1. YCu2Sn2 (P4/nmm, No. 129): MS0 DOS within ~0.2 eV of EF 0.294 states/eV per atom
2. USi2 (uranium disilicide) (Cmmm, No. 65): HSE06 DOS within ~0.2 eV of EF 0.475 states/eV per atom
3. NbMn2Te6 (C2/m, No. 12), +0.8% biaxial strain in the (010) plane: r2SCAN+rVV10 DOS within ~0.2 eV of EF 0.595 states/eV per atom, near-EF spin polarization 5.69 %, maximum spin magnetic moment on a single atom 3.375 μ_B
4. D022 TaPd3 (I4/mmm, No. 139): r2SCAN+SOC DOS within ~0.2 eV of EF 0.335 states/eV per atom, Fermi-surface average of vF 5.545 10⁵ m/s
5. ZrV2N (P4/nmm): r2SCAN DOS within ~0.2 eV of EF 0.797 states/eV per atom, elastic modulus C11 357.5 GPa, elastic modulus C12 181.3 GPa, elastic modulus C13 127.5 GPa, elastic modulus C33 363.9 GPa, elastic modulus C44 -3.31 GPa
6. Cu2Pd2In3Sn (Pmm2, No. 25): LDA DOS within ~0.2 eV of EF 0.361 states/eV per atom
7. Pd3Te2 (Cmcm, No. 63): r2SCAN DOS within ~0.2 eV of EF 0.557 states/eV per atom
8. Y2Co3NiSi4 (C222, No. 21): HSE06 DOS within ~0.2 eV of EF 0.403 states/eV per atom
9. Sc3AsSeS (Imm2, No. 44), -1.5% biaxial strain in the (001) plane, other dimensions held: MS-B86bl DOS within ~0.2 eV of EF 0.431 states/eV per atom, energy relative to the unstrained structure 7.167 meV atom⁻¹, mean in-plane normal stress in the tension-positive convention -3.351 GPa
10. PtO (F-43m): LDA DOS within ~0.2 eV of EF 1.489 states/eV per atom, Fermi-surface average of vF 2.993 10⁵ m/s
11. Sc2Pd3Ag (P4mm), +2% biaxial strain in the (001) plane: r2SCAN DOS within ~0.2 eV of EF 0.559 states/eV per atom, energy relative to the unstrained structure 6.188 meV atom⁻¹, mean in-plane normal stress in the tension-positive convention 2.950 GPa
12. ScP (scandium monophosphide) (P63/mmc, No. 194), started as NiAs type: PBEsol DOS within ~0.2 eV of EF 0.176 states/eV per atom, Fermi-surface average of vF 5.045 10⁵ m/s